According to PBEsol + Kubo-Greenwood, antisite disorder in MoSi2 in I4/mmm (long-range order parameter 0.90, where 1 is ordered and 0 random, begun with parallel moments, atoms at rest, averaged over directions, two spin channels in parallel) (remark: not checked against measurements; spin mixing could raise it; the true value may be far higher, owing to localization; the host has few or slow carriers, so it may be off severalfold; relaxed without spin) has a ρ_res of 427 uOhm cm.